- pristine Ru(0001) compared to a-TiO$_{2}$ with a surface OH density of 4.1 per nm², initial uptake of bis(ethylcyclopentadienyl)ruthenium after the inhibitor butanal (100 Pa; a full layer wherever it stays), precursor partial pressure 10 Pa: transition-state theory on r²SCAN+rVV10 (no better than guessing on published processes) (remark: this method missed its lab check on sticking probabilities; first steps on ideal surfaces, not a film's selectivity; one patch of a glass that a learned potential made; this approach missed its lab check on selectivity; uptake on Ru(0001) is rough; uptake on TiO2 is rough) log10 of the uptake rate on Ru(0001) over that on TiO2 (250 °C) 0.2, log10 of the uptake rate on Ru(0001) over that on TiO2 (350 °C) -0.3